Computed values

When Ni4IrTe4 (Fm-3m) is calculated with GGA-PBEsol, the density is 8.61 g cm⁻³ and the DOS at E_F is 1.12 per eV per atom.
When 1T-zirconium(IV) selenide (P-3m1, trigonal) is calculated with r2SCAN+D4, the density is 5.29 g cm⁻³ and the decomposition energy ΔE_d (compound minus competing phases) is -134 meV atom⁻¹. Experimentally, it has a density of 5.47 g/cm³.